Computed values

We ran DFT (LDA) on a (001)-oriented orthorhombic platinum monogermanide surface (film thickness 9.1 Å) and found that its work function is 4.9 eV.